Computed values

r2SCAN meta-GGA run on H-decorated V_N near the interface between Si₃N₄ and the polar GaN surfaces, 6.0 Å into the GaN from interface 2, the N face, (000-1), of GaN against Si3N4 (remark: one site in one model; the passivant doesn't stay bonded at the defect; the same calculation in HSE06 missed its lab check) finished: energy of the +2/0 transition level relative to the valence-band edge of GaN = 1.60 eV
r2SCAN meta-GGA run on a Ga vacancy with added 2 H near the interface of Al2O3 on GaN(0001), 0.8 Å into the GaN from interface 1, the Ga face, (0001), of GaN against Al2O3 (remark: one site in one model; includes a wider rearrangement of the stack; the same calculation in HSE06 missed its lab check) finished: energy of the +4/+3 transition level relative to the valence-band edge of GaN = 0.09 eV, energy of the +3/0 transition level relative to the valence-band edge of GaN = 0.36 eV, energy of the +3/-1 transition level relative to the valence-band edge of GaN = 0.39 eV